First-principles data

O incorporated on the F sublattice in cubic calcium lead fluoride (Ca3PbF8) (No. 221) (substitution level 1/16) was studied in MS2, where its net spin magnetization integrated over the cell equals 1 μ_B and its highest spin moment of any atom equals 0.478 μ_B.
C incorporated on the N sublattice (site 3 of 8) in monoclinic GeSi2N4 (No. 6) (substitution level 1/16) was studied in SevenNet-0+D3(BJ) (machine-learned potential), where its substitutional energy equals 3.1 eV.
Within BLYP, tetragonal Fe-Co-Al compound Fe2CoAl (No. 123) is found to have a net spin moment of 1.4 Bohr magnetons per atom.
Within DFT (PBE), a nanosheet of CdI2-type hafnium(IV) sulfide (2-layer slab) is found to have an electron affinity of 5.2 eV.
Within SevenNet-l3i5 (machine-learned potential), Sn3GeS5Se3 (P1) is found to have a modulus of rigidity (Hill average) of 17.70 GPa, a VRH-averaged elastic modulus E of 45.10 GPa, a highest Γ-point phonon frequency of the simulation cell of 294.4 cm⁻¹ and a formation energy referenced to the Cm phases of Sn4S5Se3 and Ge4S5Se3 of 6.946 meV atom⁻¹.
Within DFT (PBEsol), a (110) film of In (about 10 Å thick, with Au for the outermost In) is found to have a work function φ of 4.7 eV.
Within DFT (PBE), trigonal ordered InP0.5As0.5 (11-20) (No. 156) (10.7 Å thick) is found to have a surface formation energy of 0.4 J m⁻².
PdNi2 (C2/c) was studied in EAM (force field), where its volume per atom equals 12 A^3/atom.
Within PET-OMAD-S (machine-learned potential), triclinic In2Ga4P2SbAs3 (No. 1) is found to have an enthalpy of formation of -0.2 eV/atom.
Within DFT (PBEsol), Cu incorporated on the Zn sublattice (site 2 of 2) in trigonal mercury cadmium zinc sulfide (HgCdZn2S4) (No. 156) (substitution level 1/8) is found to have a lattice parameter a of 3.913 angstrom, a cell length c of 13.12 angstrom, a mean distance between the dopant and its 4 nearest neighbours of 2.302 angstrom and a volumetric strain based on volume per atom of -1.071 %.
Within DFT (PBEsol), a neutral S vacancy in orthorhombic CaYPS (No. 47) ((100) biaxial strain ε = -1.6% (indexed on the ordered crystal's axes), 32 atoms per cell, elemental reference states) is found to have a defect formation enthalpy ΔHf of 4.5 eV.
Within DFT (PBE), AgNiSn2 (P-3m1) is found to have a volume per atom of 20 A^3/atom.
Within rSCAN, a neutral Mo vacancy in hexagonal molybdenum ruthenium nitride (MoRuN2) (No. 194) (supercell of 32 atoms) is found to have a density of states N(E) averaged over approximately EF ± 0.4 eV of 0.676 states/eV per atom.
Sn (Ia-3) was studied in DFT-LDA, where its density of states N(E) averaged over approximately EF ± 0.4 eV equals 0.318 states/eV per atom.
Neutral La on the Hf site in tetragonal potassium lanthanum hafnium oxide (KLaHf2O6) (No. 121) (vs. pure elements, 40 atoms/cell) was studied in DFT-LDA (remark: doubtful: it includes the strain energy of another functional's geometry), where its defect formation enthalpy ΔHf equals 4.8 eV.
Within r2SCAN meta-GGA, the (001) surface of rock-salt SrTe (Fm-3m) (13.4 Å film) is found to have an avg. NN distance rNN of 3.318 angstrom, a distance between the top and bottom atomic planes of the slab of 10.19 angstrom and a minimum distance between any two atoms of 3.282 angstrom.